Simulation summary

DFT (r2SCAN) predicts that Mg2Ir5GeB2 in P4/mbm (r2SCAN lattice parameters and atomic positions) has a ρ₀λ product along a (constant mean free path approximation) of 37.3 ×10⁻¹⁶ Ω m², a ρ₀λ product along c (constant mean free path approximation) of 17.1 ×10⁻¹⁶ Ω m² and a resistivity times electron mean free path (same λ for all states, from the directional mean of the conductivity) of 26.8 ×10⁻¹⁶ Ω m².